First-principles data

monoclinic CdHg₂S₃ (space group #9), substitutional Br on the S site (site 3 of 3), sublattice concentration 1/18
functional: DFT (PBEsol)
calculated HOMO-LUMO gap: 0.000 eV